Calculated properties

Crystal, Space group, Case, Functional, Remark, Result
thortveitite-type Sc2Ge2O7, C2/m, "Cu substituting for Ge, 16.7% Cu", hybrid DFT (HSE06), -, computed largest Eg near the Fermi energy 3.485 eV; computed energy separation between the highest filled and lowest empty states 1.964 eV; net magnetic moment of the simulation cell (spin only) 1 μB; maximum site-projected spin moment 0.339 μB
Mg2IrInO6, R3, "neutral point defect In_Ir, 40-atom cell, from the pure elements", SevenNet-0+D3(BJ) (machine-learned potential), not the ground state, defect formation energy -1.61 eV
PtZn3, Pmmn, "(100)-oriented surface, 4.4 Å film", DFT (PBEsol), -, workfunction 4.53 eV
Ti3W3Al2, R32, "(10-10)-oriented surface, 4.1 Å film", r²SCAN+SOC, -, workfunction 3.85 eV
LaCN2F, Cmcm, -, DD-RSH-CAM, -, computed largest Eg near the Fermi energy 5.091 eV; computed energy separation between the highest filled and lowest empty states 5.091 eV
LaPd8Cu4, C2/m, "neutral point defect Pd_Cu, 26-atom cell", DFT (r2SCAN), -, average outward displacement of the defect's nearest neighbors 0.043 angstrom; max. displacement of host atoms 0.057 angstrom
HfCoIn5, P4/mmm, "neutral point defect V_In (12-fold site), 28-atom cell", HISS, -, N(E) within ~0.4 eV of EF 0.307 states/eV per atom
TaRh2, Cmcm, "(001)-oriented surface, 5.8 Å film", DFT (r2SCAN), -, surface formation energy 2.70 J/m²